First-principles data

Hf4Co7Ge6 (hafnium cobalt germanide) [No. 229] was studied in OFR2, where its density of states within about 0.4 eV of the Fermi level equals 0.515 states/eV per atom.
Aluminum on the germanium site in MgYGe (magnesium yttrium germanide) [No. 139] (1 in 10) was studied in PET-MAD-S 1.6 (machine-learned potential), where its substitution energy equals 1.4 eV.